Within SevenNet-0+D3(BJ) (machine-learned potential), B-type Y2O3 (+0.75% strain applied along the [100] axis) is found to have a lowest optical phonon at the zone centre (negative if imaginary) of 87.54 cm⁻¹.
Ca1 F6 Fe1 In1 [P3m1, no. 156] was studied in PBEsol, where its formation energy equals -2.49 eV per atom.
Cl5 Rb2 S1 Ta1 [I4mm, no. 107] was studied in PET-OMAD-S (machine-learned potential) (remark: without LO-TO splitting), where its highest zone-center phonon equals 457 cm⁻¹.
Hf2 P1 Te2 [C2/m, no. 12] was studied in r2SCAN+D3(BJ), where its volume equals 24.6 Å³ per atom.
Ge7 Si4 Sn1 [P3m1, no. 156] was studied in HSE06 (remark: doubtful: the gap is so narrow that the bands may be inverted), where its hole mass (harmonic mean over directions) equals 0.146 m_e.
Au1 La1 O2 [P63/mmc, no. 194] was studied in r2SCANh, where its calculated smallest direct gap equals 1.638 eV.
Within PBEsol, Ti5 W3 [P4/mmm, no. 123] is found to have a density of states within about 0.2 eV of the Fermi level of 1.611 states/eV per atom, a shear modulus (Hill average) of 43.75 GPa, a Young's modulus (Hill average) of 120.3 GPa, an elastic constant C11 of 235.2 GPa, an elastic constant C12 of 136.7 GPa and an elastic constant C13 of 127.0 GPa.
Within LDA, Mo1 Te4 Ti1 [P-6m2, no. 187] is found to have a volume of 24.2 Å³ per atom.
Ga1 N6 Sc4 Y1 [Pmmm, no. 47] was studied in vdW-DF3-opt2, where its formation energy equals -1.74 eV per atom.
As2 Ba2 Sr1 [P-3m1, no. 164] ((0001) biaxial strain, ε∥ = +1.5%, ε⊥ = 0) was studied in r2SCAN (remark: without LO-TO splitting), where its highest zone-center phonon equals 135 cm⁻¹.
Co2Si [P-62m] was studied in HSE06, where its magnetic moment equals 0.73 μB per atom.
Within PBEsol, O1 Sb2 Sr4 [I4mm, no. 107] (-2% strain applied along the [001] axis) is found to have an energy relative to the unstrained cell of 1.700 meV/atom and a uniaxial stress, positive in tension of -1.058 GPa.
Within r2SCAN, Cu1 Pt3 [I4/mmm, no. 139] is found to have a resistivity times mean free path, ρλ (in the basal plane) of 6.963 10⁻¹⁶ Ω m² and a resistivity times mean free path, ρλ (along c) of 9.753 10⁻¹⁶ Ω m².
Within LDA, As3 O2 S3 [I4/mmm, no. 139] is found to have a calculated band gap of 0.00 eV.
Within LDA, Ba3 S1 Se2 [P-3m1, no. 164] (remark: without LO-TO splitting) is found to have a highest zone-center phonon of 209 cm⁻¹.
TiMo3S2Se6 [P3m1] was studied in r2SCAN+D3(BJ) (remark: without LO-TO splitting), where its highest zone-center phonon equals 431 cm⁻¹.